| crystal | system | theory | remark | log10 of the uptake selectivity for Mo(110) over Si3N4 (ratio of rates) at 150 °C |
|---|---|---|---|---|
| bare Mo(110) versus amorphous Si3N4 with 4.3 NH2 and 4.3 NH per nm² | initial uptake of tetrakis(dimethylamido)molybdenum after the inhibitor bis(dimethylamino)dimethylsilane (100 Pa; a layer with a one-molecule gap in each cell wherever it stays), precursor partial pressure 10 Pa | transition-state theory on r²SCAN+rVV10 (no better than guessing on published processes) | this method missed its lab check on sticking probabilities; first steps on ideal surfaces, not a film's selectivity; one patch of a glass that a learned potential made; the reference surface relaxed to a lower form; the slab has a lower form; this approach missed its lab check on selectivity; uptake on Mo(110) is rough | 5.5 |